DFT results

| Crystal | Space group | Case | Method | Remark | Result |
|---|---|---|---|---|---|
| Fe$_{6}$Cu$_{3}$PdNi$_{2}$ | P4/mmm, no. 123 | - | SCAN+rVV10 | - | net spin moment 1.57 μB per atom |
| MgHg3Se4 | Pc | +2% uniaxial strain along [001], other dimensions held | BEEF-vdW | - | E(ε) − E(0) 2.147 meV atom⁻¹; uniaxial normal stress (compression negative) 1.138 GPa |
| ScAl$_{2}$Ga$_{2}$N$_{5}$ | Imm2, no. 44 | - | PET-OMAD-S (machine-learned potential) | without LO-TO splitting | maximum zone-center phonon frequency (no LO-TO splitting) 770 1/cm |
| NbAs | Cmcm | - | r2SCAN | - | electronic DOS in a window of about ±0.4 eV centered on the Fermi energy 0.480 states/eV per atom; polycrystalline shear modulus in the Voigt-Reuss-Hill approximation 97.39 GPa; E$_{Hill}$ 244.6 GPa; ν$_{H}$ 0.256; longitudinal wave velocity of the polycrystalline aggregate 6.052 km s⁻¹; isotropic aggregate V$_{S}$ 3.467 km s⁻¹ |
| HfSb | Fm-3m, no. 225 | - | RPA@r²SCAN | - | E$_{form}$ -0.39 eV/atom |
| Nb3Si5C8 | P3m1 | - | PET-OMAD-S (machine-learned potential) | - | volume per atom 11.7 Å³/atom |
| Sr$_{4}$Sb$_{2}$O | I4mm, no. 107 | - | LDA | doubtful | electron effective mass m* 0.17 m₀ |
| BaLaTi$_{2}$N$_{5}$ | P4/mmm, no. 123 | - | vdW-DF3-opt2 | - | volume per atom 14.2 Å³/atom |